Within r2SCAN meta-GGA, Ta10Ge6C (space group P-31m) is found to have a Drude plasma energy ħΩ_p of 3.40 eV, a root-mean-square Fermi velocity of 3.84 ×10⁵ m/s, a product of electrical resistivity ρ and carrier mean free path λ of 17.4 ×10⁻¹⁶ Ω m², a min. plasma freq. of 3.29 eV, a maximum Drude plasma frequency of 3.62 eV and a product of resistivity and electron mean free path along the most favourable axis of 15.9 ×10⁻¹⁶ Ω m².
Within r2SCAN meta-GGA, Sr2Pt4GaAl3 (space group P-4m2) is found to have a Drude plasma energy ħΩ_p of 4.92 eV, a root-mean-square Fermi velocity of 6.35 ×10⁵ m/s, a product of electrical resistivity ρ and carrier mean free path λ of 13.7 ×10⁻¹⁶ Ω m², a min. plasma freq. of 3.35 eV, a maximum Drude plasma frequency of 5.54 eV and a product of resistivity and electron mean free path along the most favourable axis of 10.7 ×10⁻¹⁶ Ω m².
CrMn3Pt12 (space group P4/mmm) was studied in r2SCAN meta-GGA, where its Drude plasma energy ħΩ_p equals 5.06 eV, its root-mean-square Fermi velocity equals 4.09 ×10⁵ m/s, its product of electrical resistivity ρ and carrier mean free path λ equals 8.92 ×10⁻¹⁶ Ω m², its min. plasma freq. equals 4.92 eV, its maximum Drude plasma frequency equals 5.14 eV and its product of resistivity and electron mean free path along the most favourable axis equals 8.56 ×10⁻¹⁶ Ω m².
Cu3SiS4 (space group Pmn21) was studied in r2SCAN meta-GGA, where its Drude plasma energy ħΩ_p equals 2.15 eV, its root-mean-square Fermi velocity equals 2.20 ×10⁵ m/s, its product of electrical resistivity ρ and carrier mean free path λ equals 24.8 ×10⁻¹⁶ Ω m², its min. plasma freq. equals 1.86 eV, its maximum Drude plasma frequency equals 2.38 eV and its product of resistivity and electron mean free path along the most favourable axis equals 21.1 ×10⁻¹⁶ Ω m².
Sc8Hf2Zr (space group C2/m) was studied in r2SCAN meta-GGA, where its Drude plasma energy ħΩ_p equals 1.69 eV, its root-mean-square Fermi velocity equals 1.57 ×10⁵ m/s, its product of electrical resistivity ρ and carrier mean free path λ equals 29.4 ×10⁻¹⁶ Ω m², its min. plasma freq. equals 1.44 eV, its maximum Drude plasma frequency equals 1.84 eV and its product of resistivity and electron mean free path along the most favourable axis equals 23.4 ×10⁻¹⁶ Ω m².
Y6Fe2Sn (space group Immm) was studied in r2SCAN meta-GGA, where its Drude plasma energy ħΩ_p equals 1.47 eV, its root-mean-square Fermi velocity equals 1.70 ×10⁵ m/s, its product of electrical resistivity ρ and carrier mean free path λ equals 42.5 ×10⁻¹⁶ Ω m², its min. plasma freq. equals 1.17 eV, its maximum Drude plasma frequency equals 1.62 eV and its product of resistivity and electron mean free path along the most favourable axis equals 34.9 ×10⁻¹⁶ Ω m².
Within r2SCAN meta-GGA, LaCu4Si3 (space group P4/mmm) is found to have a Drude plasma energy ħΩ_p of 5.54 eV, a root-mean-square Fermi velocity of 7.39 ×10⁵ m/s, a product of electrical resistivity ρ and carrier mean free path λ of 12.3 ×10⁻¹⁶ Ω m², a min. plasma freq. of 4.94 eV, a maximum Drude plasma frequency of 5.82 eV and a product of resistivity and electron mean free path along the most favourable axis of 11.5 ×10⁻¹⁶ Ω m².
Y4PtSe3 (space group I4/mmm) was studied in r2SCAN meta-GGA, where its Drude plasma energy ħΩ_p equals 2.66 eV, its root-mean-square Fermi velocity equals 3.26 ×10⁵ m/s, its product of electrical resistivity ρ and carrier mean free path λ equals 25.1 ×10⁻¹⁶ Ω m², its min. plasma freq. equals 2.10 eV, its maximum Drude plasma frequency equals 2.90 eV and its product of resistivity and electron mean free path along the most favourable axis equals 22.2 ×10⁻¹⁶ Ω m².